## barium pernitride (C2/c, no. 15)
WC results
density of states N(E) averaged over approximately E_F ± 0.4 eV: 0.500 states/eV per atom